Simulation summary

Q: What does r²SCAN give for the (20-23)[1-210] symmetric tilt grain boundary in hcp Ti (remark: not checked against measurements; r2SCAN puts another bulk phase lower)?
A: The ideal work of separation is 3.26 J m-2.

Task: estimate the HSE06 (relaxed in HSE06) result for a peroxide defect formed by hole self-trapping (charge state +2) in amorphous In-Ga-Zn-O (In:Ga:Zn = 2:1:2) (on atoms within a few Å of an O site at the top of the valence band, originally bonded to In at 2.06 Å, In at 2.08 Å, Zn at 2.09 Å, Zn at 2.20 Å) (remark: a learned potential made the glass; not checked against measurements, and a related check on crystals missed; one site in one model).
Answer: (2+/0) level's depth below the conduction band minimum 1.66 eV and (2+/0) level relative to the valence band maximum 0.64 eV